Formula & System & Functional & Result \\
\hline
first intermediate in the aqueous cleavage of the Si-O bond of Si(OSiH3)F2-OSiH3 (a cluster model of SiO2) by water (helped by H2PO4⁻) & 3 further explicit waters, etchant at 1 mol/L, associative path; at this point: adduct & B3LYP-D4/C-PCM & Si–O distance to the leaving group 1.647 Å \\
transition state in the aqueous cleavage of the Si-O bond of Si(CH3)3-OSi(CH3)2(OSi(CH3)3) by acid hydrolysis with H3O⁺ & 3 further explicit waters, etchant at 1 mol/L, direct path with no adduct; at this point: Si-O forms and Si-O breaks & B3LYP-D4/C-PCM & Si–O distance to the leaving group 1.862 Å; unsigned wavenumber of the imaginary mode 71 1/cm; length of the partially formed Si-O bond 2.434 Å; entering group–reaction centre–leaving group angle 179 degrees \\
second transition state in the aqueous cleavage of the Si-O bond of Si(OH)2F-OSi(OH)3 (a cluster model of SiO2) by water (helped by F⁻) & 3 further explicit waters, etchant at 1 mol/L, associative path; at this point: H transfer & B3LYP-D4/C-PCM & Si–O distance to the leaving group 1.652 Å; unsigned wavenumber of the imaginary mode 583 1/cm \\
second intermediate in the aqueous cleavage of the Si-O bond of Si(OH)3-OGa(OH)2(H2O) (a cluster model of a silicate of Ga) by water & 3 further explicit waters, in pure water, associative path; at this point: adduct & B3LYP-D4/C-PCM & Si–O distance to the leaving group 1.870 Å \\
intermediate in the aqueous cleavage of the Si-O bond of Si(C2H5)(OH)2-OSiH3 (a cluster model of a low-k film or a silane's monolayer) by F⁻ & 3 further explicit waters, etchant at 1 mol/L, associative path; at this point: adduct & B3LYP-D4/C-PCM & Si–O distance to the leaving group 1.734 Å; silicon–fluorine distance in the new bond 1.852 Å; new bond–leaving group bond angle 171 degrees \\
the first intermediate in the aqueous cleavage of the Si-O bond of Si(OH)2F-OSi(OH)3 (a cluster model of SiO2) by H2O2 (keeping its O-O bond) & 3 further explicit waters, etchant at 1 mol/L, associative path; at this point: adduct & B3LYP-D4/C-PCM & Si–O distance to the leaving group 1.662 Å \\
intermediate state in Si-O bond cleavage by H$_2$PO$_4$⁻(aq) in SiO$_2$ represented by the cluster Si(OSiH$_3$)$_2$(OH)-OSiH$_3$ & 3 further explicit waters, etchant at 1 mol/L, associative path; at this point: adduct & B3LYP-D4/C-PCM & Si–O distance to the leaving group 1.665 Å \\
second intermediate in the aqueous cleavage of the Si-O bond of Si(OH)3-OSn(OH)3 (a cluster model of a silicate of Sn) by HF2⁻ & 3 further explicit waters, etchant at 1 mol/L, associative path; at this point: adduct & B3LYP-D4/C-PCM & Si–O distance to the leaving group 1.644 Å; silicon–fluorine distance in the new bond 1.721 Å; new bond–leaving group bond angle 93 degrees \\
an intermediate of the gas-phase ligand exchange Al(CH3CH(CH3)O)(CH3)2 + SiH2Cl2 → Al(CH3)2Cl + SiH2ClOCH(CH3)2 & singlet, with both the old and the new bonds, off the path & ωB97X-D3(BJ) & silicon–oxygen distance for the bond that the reaction forms 1.89 Å; Mayer bond order of the Si–O bond formed in the reaction 0.58 \\
second transition state (TS2) in the mechanism by which HF cleaves the Si–O bond of SiF$_3$-OSiH$_3$ (a cluster representing SiO$_2$) in water & 3 further explicit waters, etchant at 1 mol/L, associative path; at this point: Si-O forms and H transfer & B3LYP-D4/C-PCM & Si–O distance to the leaving group 1.703 Å; unsigned wavenumber of the imaginary mode 61 1/cm; length of the partially formed Si-O bond 2.931 Å; entering group–reaction centre–leaving group angle 75 degrees \\
aqueous Si–O cleavage intermediate of Si(OSiH$_3$)$_2$(OH)-OSiH$_3$ (cluster model for SiO$_2$) with H$_2$SO$_4$ as the attacking reagent & 3 further explicit waters, etchant at 1 mol/L, its parts already together, associative path; at this point: adduct & B3LYP-D4/C-PCM & Si–O distance to the leaving group 1.944 Å \\
second transition state in the aqueous cleavage of the Si-O bond of Si(CH2Cl)(OH)2-OSiH3 (a cluster model of a low-k film or a silane's monolayer) by water & 3 further explicit waters, in pure water, associative path; at this point: H transfer & B3LYP-D4/C-PCM & Si–O distance to the leaving group 1.864 Å; unsigned wavenumber of the imaginary mode 573 1/cm \\